Simulation summary

rock-salt radium oxide, temperature: 600 | Boltzmann equation in r2SCAN | mean width of the phonons, as a share of their frequency, at 600 K by the Boltzmann equation in r2SCAN 38.00 %
Ag5Mn4Ga5CrTe15 (Cm, monoclinic), temperature: 600 | Boltzmann equation in r2SCAN | mean width of the phonons, as a share of their frequency, at 600 K by the Boltzmann equation in r2SCAN 6.34 %
Mg3CdPo4 (P-43m, cubic), temperature: 600 | Boltzmann equation in r2SCAN+rVV10 | mean width of the phonons, as a share of their frequency, at 600 K by the Boltzmann equation in r2SCAN 5.68 %
LaTaO4 (P21/c), temperature: 600 | Boltzmann equation in r2SCAN | mean width of the phonons, as a share of their frequency, at 600 K by the Boltzmann equation in r2SCAN 8.30 %